Calculated properties

- HfZr3Si4O4 (No. 107): MACE-MPA-0 (machine-learned potential) lowest zone-center optical phonon frequency (negative if imaginary) 83.37 cm^-1
- NiCuAl (No. 156): PET-OMat-S (machine-learned potential) stiffness matrix element C44 54.80 GPa, VRH Poisson's ratio 0.328, polycrystalline longitudinal elastic wave velocity v_l 5.529 km/s, shear sound speed (polycrystalline) 2.800 km/s, elastic Debye temperature θ_D 403.2 K
- zinc-blende MgSe (F-43m): GGA-PBE computed E_g^dir 2.536 eV; vs experiment: band gap = 4.05 eV (zinc blende, 300 K)
- HfGeSi2O8 (Pmmm), +3.6% uniaxial strain along [100]: HSE06@PBE computed bandgap 3.40 eV
- HfNb2CN2 (No. 156), (11-20) in-plane biaxial strain of -2%: r²SCAN mean atomic volume 10.9 A^3/atom
- Mn6IrNiN2 (P4/mmm): GGA-PBE mean atomic volume 10.5 A^3/atom
- BaSnS2 (P21/c): r2SCAN+rVV10 electron band mass 0.75 m_0
- Pb4AsTe2Br (P-1), C2/m order: GGA-PBE mean atomic volume 33.8 A^3/atom
- Pb3Sn3STe5 (No. 47): PET-OMAD-S (machine-learned potential) mean atomic volume 31.1 A^3/atom
- SnSiO4 (Pmn21), +1.5% biaxial strain in the (100) plane: GGA-PBEsol computed bandgap 1.76 eV
- CoAuCuIn (No. 216), (110) in-plane biaxial strain of -3.6%: LDA (remark: doubtful) ε_zz (z normal to the (110) plane) 3.446 %
- NaBa4Sb3O (I4/mcm): GGA-PBE ρ_calc 4.940 g/cm³, average nearest-neighbour interatomic distance 2.869 Å, unit-cell parameter a 8.688 Å, lattice constant c 16.99 Å, avg. NN distance at the Na site (4 neighbors) 3.463 Å
- copper(II) oxide (No. 136): GGA-PBEsol (remark: doubtful: the cell is unstable against strain in DFT) stiffness matrix element C11 192.9 GPa, stiffness matrix element C12 129.9 GPa, stiffness matrix element C13 129.8 GPa, stiffness matrix element C33 176.2 GPa, stiffness matrix element C44 -40.85 GPa
- CaCdGeP2 (No. 186), under uniaxial strain of +2% in the [11-20] direction, other dimensions fixed: SevenNet-l3i5 (machine-learned potential) (remark: without LO-TO splitting) highest-frequency Γ mode without LO–TO splitting 263 cm^-1
- Hf3W3Ga2 (No. 155), biaxially strained by +1.5% in the (0001) plane, cell otherwise fixed: LAK mean density of states in a window of roughly ±0.2 eV centred on E_F 0.848 states/eV per atom
- AuIn2Sb2 (No. 2), (001) in-plane biaxial strain of -1.5%: GGA-PBEsol unit-cell parameter a 6.403 Å, lattice parameter b 6.460 Å, lattice constant c 6.661 Å, ρ_calc 9.261 g/cm³, average nearest-neighbour interatomic distance 2.844 Å, minimum distance from In to its nearest neighbors 2.831 Å